Calculated properties

When the aqueous conversion of [Al(C2H3O2)(OH)(H2O)4]⁺ (octahedral, singlet, ligand bound by 1 carboxyl O) to [Al(C2H3O2)(OH)(H2O)3]⁺ (octahedral, singlet, ligand bound by 2 carboxyl O) (balanced by liquid water; ligand, in any protonation state: acetate) is calculated with r2SCAN-D4/SMD//B3LYP-D4 with no outer waters (remark: not checked against measurements), the standard Gibbs energy change at 25 °C is 7.2 kJ/mol.